| compound | system | theory | remark | ¹⁷O quadrupole coupling constant (C_Q) [MHz] |
|---|---|---|---|---|
| a-InGaZnO$_{4}$ obtained at a quenching rate of 270 K ps⁻¹ | O atom (bonded to 2 In and 2 Zn; 3.52 Å from the defect) at interstitial H (charge -1; as a hydroxyl; nearest metals Zn at 2.5 Å, Ga at 2.6 Å, Zn at 2.6 Å, Ga at 2.8 Å and In at 2.8 Å) | LAK on r2SCAN geometries | such values missed their lab check; a learned potential made the glass; it may ionize in a larger cell; metals trap two of the electrons, and in HSE06 such forms are almost never as stable as charge +1 | 2.00 |